{"formula": "rutile TiO2", "sg": "P42/mnm", "xc": "r²SCAN", "mean electronic dielectric constant ε∞": 6.997, "long-wavelength refractive index n∞ averaged over polarisation directions": 2.645, "birefringence Δn (ne − no)": 0.229, "lab value": "electronic permittivity 7.37 (rutile, weighted mean over directions), refractive index 2.7 (rutile, in air), size of the birefringence 0.287 (rutile, mean value)"}
{"formula": "S2Sn", "sg": "Fd-3m", "xc": "AM05", "remark": "doubtful", "mean electronic dielectric constant ε∞": 6.888, "long-wavelength refractive index n∞ averaged over polarisation directions": 2.624, "lab value": "S2Sn (P-3m1): electronic permittivity 5.7 (along c, infrared reflectivity), refractive index 2.85 (at 589 nm, middle principal value)"}
{"formula": "rocksalt BrCs", "case": "at a pressure of 3 GPa", "xc": "PBE", "mean electronic dielectric constant ε∞": 2.783, "lab value": "BrCs (CsCl structure, Pm-3m) at ambient pressure: electronic permittivity 2.78 (290 K)"}
{"formula": "ordered Ga0.25Sc0.75N", "sg": "Pmm2", "xc": "PBE", "remark": "doubtful", "mean electronic dielectric constant ε∞": 7.579, "long-wavelength refractive index n∞ averaged over polarisation directions": 2.753}